Formula & Symmetry & Case & Functional & Result & measured \\
\hline
AgTeF$_6$ & Fm$\bar{3}$m & +2.4% biaxial strain parallel to (111) & r2SCAN meta-GGA & volume 20.0 Å3/atom & - \\
Au$_6$BSn$_2$ & Fm$\bar{3}$m & - & PET-OMat-S (machine-learned potential) & volume 18.8 Å3/atom & - \\
BaSe3 & C2/m & - & r2SCAN meta-GGA & crystallographic density D$_x$ 5.254 g/cm³; mean distance to the closest neighbouring atom 2.828 Å; cell parameter a 10.51 Å; b lattice parameter 5.094 Å; cell length c 4.502 Å; ∠(a, c) of the conventional cell 101.0 ° & BaSe3 (BaS3 type, P-421m): density = 5.52 g/cm³ (X-ray powder diffraction) \\
Al$_2$AgRu$_2$Ti & Cmmm & - & r2SCAN meta-GGA & volume 14.3 Å3/atom & - \\